First-principles data

anatase TiO2 (space group No. 141), Ti-site vanadium, charge 0, spin 1/2, about Cs symmetry, nucleus: Ti with 6 O at 1.90 to 1.99 Å, 3.01 Å from the atom with the most spin, mean of 2 alike by DD-PBE0 on HSE06 geometries (remark: hardly checked against measurements for such a metal) => isotropic ⁴⁷Ti hyperfine coupling a -4.78 MHz, axial ⁴⁷Ti hyperfine coupling b (A∥ = a + 2b) -0.34 MHz